DFT results

transition-state theory on r²SCAN+rVV10 (no better than guessing on published processes) predicts that the initial uptake of tetrakis(dimethylamido)hafnium with no inhibitor on bare W(110) versus 4H-SiC(0001), with one H on each top Si atom (gas-phase precursor at a pressure of 10 Pa) (remark: this method missed its lab check on sticking probabilities; first steps on ideal surfaces, not a film's selectivity; this approach missed its lab check on selectivity; uptake on H-terminated SiC is rough; uptake on W(110) may be too high) has a log10 of the uptake rate on W(110) over that on H-terminated SiC (150 °C) of 14.5, a log10 of the uptake rate on W(110) over that on H-terminated SiC (250 °C) of 13.6 and a log10 of the uptake rate on W(110) over that on H-terminated SiC (350 °C) of 12.8.